DFT results

Si at the Hf position in monoclinic HfO2 (charge +1, spin 1/2, about C1 symmetry, nucleus: Hf with 7 O at 2.05 to 2.23 Å, 2.19 Å from the atom with the most spin) was studied in PBEsol on HSE06 geometries, where its net spin within the atom's Voronoi cell equals -0.004 electrons. Pd on Si's site next to interstitial H in diamond cubic Si (Fd-3m) (charge 0, spin 1/2, about C1 symmetry, nucleus: Si with 4 Si at 2.35 to 2.36 Å, 3.83 Å from the atom with the most spin) was studied in r2SCAN on HSE06 geometries, where its net spin within the atom's Voronoi cell equals 0.029 electrons.